First-principles data

At the r2SCAN level, a Fe-on-La substitution (FeLa) in hexagonal lanthanum sesquioxide (No. 164) shows a local moment on the Fe atom (charge -2, in its PAW sphere) of 3.02 μB and a local moment on the Fe atom (charge -3, in its PAW sphere) of 2.65 μB.